First-principles data

PET-OMat-S (machine-learned potential) gives a neutral Fe vacancy (next to 8 Fe) in Fe5Co3 (space group Im-3m) (32-atom cell, Co-rich) an energy of formation of 1.59 eV.
PBEsol gives Vac_Y⁰ (site 3 of 3) in AlInY₆N₈ (space group C2/m) (pure-element reservoirs, 32-atom supercell) an energy of formation of 8.60 eV.
r2SCAN predicts that a neutral Ge vacancy (next to 4 Ge) in SnGe7 (space group P-43m) (32-atom cell, Ge-rich) (remark: doubtful: it includes the strain energy of another functional's geometry) has an energy of formation of 2.95 eV.
PBEsol+D3(BJ) gives As_P⁰ in ordered AlAs₀.₅P₀.₅ (space group P4̄m2) (pure-element reservoirs, 32-atom supercell) (remark: doubtful: it includes the strain energy of another functional's geometry) an energy of formation of 0.17 eV.
r2SCAN+rVV10 predicts that Bᵢ⁰ in 6R-TaS₂ (supercell of 24 atoms, under sulfur-rich conditions) has an energy of formation of 0.90 eV.
PBE+D3(BJ) gives S_Te⁰ in WSTe (space group P6̄m2) ((0001) biaxial strain ε = -1.2%, 24-atom cell, relative to the pure elements) (remark: doubtful) an energy of formation of -1.69 eV.
PET-MAD-S 1.6 (machine-learned potential) gives a neutral B interstitial in ZrCu5 (space group F-43m) (24-atom cell, Zr-rich) an energy of formation of 1.14 eV.
TPSS gives Ga_Sc⁰ in GaInSc₂O₆ (space group P3̄m1) (pure-element reservoirs, 30-atom supercell) (remark: doubtful: it includes the strain energy of another functional's geometry) an energy of formation of 3.40 eV.
LDA gives a neutral N-on-P antisite in Ga2Al2N3P (space group Cm) (32-atom cell, from the pure elements) (remark: doubtful: it includes the strain energy of another functional's geometry) an energy of formation of -2.12 eV.
PBE predicts that a neutral Cu-on-S antisite (site 1 of 3) in Cu3PS4 (space group Pmn21) (32-atom cell, from the pure elements) has an energy of formation of 2.65 eV.
PET-OMat-S (machine-learned potential) predicts that Vac_Nb⁰ in NbTa₂C₃ (space group P3̄m1) (pure-element reservoirs, 24-atom supercell) has an energy of formation of 3.73 eV.
r2SCAN gives Vac_Ti⁰ in ordered Zr₀.₅Ti₀.₅N (space group R3̄m) (pure-element reservoirs, 28-atom supercell) (remark: doubtful) an energy of formation of 2.80 eV.